Simulation summary

IrErSi$_{3}$ (space group I4mm) was studied in BEEF-vdW, where its density of electronic states g(E) within roughly 0.4 eV on either side of the Fermi level equals 1.057 states/eV per atom, its spin polarization ratio near the Fermi energy equals -72.44 % and its maximum local spin moment equals 2.424 Bohr magnetons.